DFT results

PET-MAD-S 1.6 (machine-learned potential) run on Bi3SbTa4Se16, ultrathin sheet finished: mixing energy relative to isostructural SbTaSe4 and BiTaSe4 sheets = 0.666 meV atom⁻¹